Simulation summary

Crystal & Space group & Theory & Remark & Result \\
\hline
α-As$_{2}$Se$_{3}$ & - & r2SCAN+D3(BJ) & without LO-TO splitting & ω$_{max}$(Γ) 284 cm-1 \\
PdTeBr$_{2}$ & P2$_{1}$/m, No. 11 & r2SCAN+D3(BJ) & - & directional harmonic mean hole mass ⟨1/m$_{h}$*⟩⁻¹ 0.648 m₀; maximum zone-centre vibrational frequency of the computational cell 222.3 cm-1 \\